Simulation summary

r2SCAN gives Zr₃ScN₂ (P6₃/mmc, #194) a density of 5.93 g/cm3, an energy relative to competing phases of 125 meV/atom and an energy of cohesion of 6.41 eV per atom.
r2SCAN predicts that Nb₂TiC₃ (P3̄m1, #164) has a shear modulus of elasticity of 211 GPa and a Young modulus of 511 GPa.